DFT results

gaseous TiMe4⁻ (doublet, anion of: tetramethyltitanium) was studied in ωB97X-D3(BJ), where its Ti Hirshfeld charge equals 0.39 e, its q_Hirshfeld per Me ligand equals -0.35 e, its Hirshfeld atomic spin population of titanium equals 0.92 and its Hirshfeld fragment spin population per methyl ligand equals 0.02.
Within LC-ωPBE-D3(BJ)/SMD//B3LYP-D4, the aqueous HO₂⁻ etch step that breaks the Ge-Si bond of the SiGe model cluster Ge(SiH₃)(OH)₂-SiH₃ but not the etchant's O-O bond (3 extra explicit H2O, [etchant] = 1 M, associative pathway) (remark: this method missed its lab check; no saddle was found, so a constrained structure stands in for it) is found to have a Gibbs free energy of the first transition state (Ge-O bond formation) relative to the separated reactants at 25 °C of 27.4 kJ/mol.